DFT results

Compound	System	Functional	Remark	Transition level below conduction band (+1/-1) [eV]	Transition level above valence band (+1/-1) [eV]
N on O's site in amorphous InGaZnO4	at an O site originally bonded to Ga at 1.91 Å, In at 2.14 Å, In at 2.26 Å, In at 2.33 Å	DD-PBE0	a learned potential made the glass; not checked against measurements, and a related check on crystals missed; one site in one model	1.57	1.86